According to RPBE ΔSCF on r2SCAN+rVV10 geometries, an Os atom (bonded to 4 O) of gaseous osmium tetroxide (OsO4) (molecule in vacuo) (remark: its lab check passed, but lacked some of these elements; its calibration, in a metal, may not carry over; functionals disagree widely; less sure for a transition metal in a compound) has an EB(Os 4f7/2) (E_vac = 0, calibrated to one experimental line) of 64.44 eV.